{"formula": "AlHf6O9N3", "sg": "R3", "xc": "r2SCAN meta-GGA", "B_0 [GPa]": 226}
{"formula": "Tl2Ag2TeS", "sg": "P2_1/m", "xc": "r2SCAN meta-GGA", "B_0 [GPa]": 38}
{"formula": "SnGe2Te4", "sg": "R-3m", "xc": "rev-vdW-DF2", "computed band gap E_g [eV]": 0.0}
{"formula": "Hf3Cu4Si2", "sg": "P-62m", "xc": "r2SCAN, with independent particles", "thin-film extinction coefficient (k) at λ = 193 nm": 2.15, "n (film, λ = 193 nm)": 1.89, "absorber thickness for OD = 3 at λ = 193 nm [nm]": 49}
{"formula": "gamma-SeO2 (0 1 0) surface", "xc": "r2SCAN+rVV10", "γ_surf [J/m2]": 0.6}
{"formula": "Fe2Al", "sg": "I4/mmm", "xc": "r2SCAN meta-GGA", "magnetization M [Bohr magnetons per atom]": 1.6}
{"formula": "Be2Ge5N8", "sg": "P21/m", "xc": "DFT (PBEsol)", "computed band gap E_g [eV]": 2.3}
{"formula": "Sn2NbSe2", "sg": "P6_3/mmc", "xc": "r2SCAN, for the best-conducting or the mean polarisation", "remark": "above a zero of ε1 at 3.83 eV that is too damped to count", "ħω_p of the lowest plasmon (most conductive polarisation or polarisation average) [eV]": 18.18}
{"formula": "Mg6Si4C4O7", "sg": "P-3m1", "xc": "r2SCAN meta-GGA", "ρ_calc [g cm⁻³]": 3.41, "signed distance to the hull of all other phases (positive above) [meV atom⁻¹]": 39, "energy of cohesion [eV atom⁻¹]": 5.77}
{"formula": "ilmenite-type LiNbO3", "xc": "r2SCANh, of the electrons alone, at long wavelengths", "birefringence": 0.361, "index of refraction (n)": 1.997, "observed": "LiNbO3 (R3c): size of the birefringence 0.086 (single crystal, at 633 nm), refractive index 2.31 (average index)"}
{"formula": "Tl2Ga3Al3Te10", "sg": "R32", "xc": "r2SCAN meta-GGA", "volume [Å³/atom]": 34}
{"formula": "Pb2CdS3", "sg": "P-3m1", "case": "carriers: both", "xc": "HSE06 with spin-orbit coupling where it matters, over all directions", "CBM effective mass [m0]": 0.31}
{"formula": "CuMnPt2O6", "sg": "Cmmm", "xc": "r2SCAN+U", "magnetization M [Bohr magnetons per atom]": 0.0}
{"formula": "K2CuVSe2S2", "sg": "C2", "case": "temperature: 300", "xc": "r2SCAN meta-GGA", "c-axis lattice thermal conductivity at 300 K from the Boltzmann transport equation with r2SCAN [W/m-K]": 0.92}
{"formula": "Zn3Si2P6H4", "sg": "I-42d", "xc": "r2SCANh", "static dielectric constant": 9}
{"formula": "CuGeAsSe", "sg": "R3m", "xc": "r2SCAN meta-GGA", "intrinsic (phonon-limited) resistivity along the easy transport direction at 300 K [micro-ohm cm]": 49.60}